Calculated properties

reaction MoHCp(CO)3* → MoHCp(CO)2* + CO* on Mo(110) precovered with 11.4 O per nm², cell cross-section 1.75 nm^2 by harmonic transition-state theory on rev-vdW-DF2 (remark: this method missed its lab check on clean surfaces' barriers; a bond is so stretched that an adsorbate may be little more than its pieces; it may split as it lands; the layer has a lower arrangement that the search missed; may be too fast, as any rise to the separated fragments isn't counted) -> base-10 logarithm of the forward reaction rate constant in s⁻¹ at 200 °C 7.5, base-10 logarithm of the forward reaction rate constant in s⁻¹ at 300 °C 8.4, base-10 logarithm of the forward reaction rate constant in s⁻¹ at 400 °C 9.0
hfac(ads) + O(ads) → CF3C(O)CC(CF3)O(ads) + OH(ads) on Ir(100), hfac: hexafluoroacetylacetonate by harmonic transition-state theory on rev-vdW-DF2 (remark: this method missed its lab check on barriers; the barrier may be too low, as DFT didn't follow the whole path) -> base-10 logarithm of the per-site forward rate constant in s⁻¹ at 200 °C and unit coverages 4.3, base-10 logarithm of the per-site forward rate constant in s⁻¹ at 300 °C and unit coverages 5.8, base-10 logarithm of the per-site forward rate constant in s⁻¹ at 400 °C and unit coverages 6.8, log10 of the backward rate constant in site⁻¹ s⁻¹ at 300 °C and unit coverages 3.6
CH3CH(CH3)OH* → CH3CH(CH2)OH* + H* step on ruthenium(0001) carrying 3.1 preadsorbed N,N'-dimethylacetamidinate (Me-amd) ligands per nm², 1.59 nm² cell, Me-amd: N,N'-dimethylacetamidinate by harmonic transition-state theory on optB88-vdW//rev-vdW-DF2 (remark: the same calculation in rev-vdW-DF2 missed its lab check on clean surfaces' barriers; the barrier may be too high, as the path starts above the reactants' lowest state; may be too fast, as any rise to the separated fragments isn't counted) -> base-10 logarithm of the forward reaction rate constant in s⁻¹ at 200 °C -2.1, base-10 logarithm of the forward reaction rate constant in s⁻¹ at 300 °C 0.1, base-10 logarithm of the forward reaction rate constant in s⁻¹ at 400 °C 1.6, log₁₀ of the reaction probability per gas-surface collision at 300 °C, without blocking by the layer -11.5
the reaction POF3* → PF3* + O* on Rh(100) by harmonic transition-state theory on rev-vdW-DF2 (remark: this method missed its lab check on barriers) -> base-10 logarithm of the forward reaction rate constant in s⁻¹ at 200 °C 11.4, base-10 logarithm of the forward reaction rate constant in s⁻¹ at 300 °C 11.7, base-10 logarithm of the forward reaction rate constant in s⁻¹ at 400 °C 11.9, log10 of the backward rate constant in site⁻¹ s⁻¹ at 300 °C and unit coverages 6.7, reactive sticking coefficient at 300 °C (log10) 0.0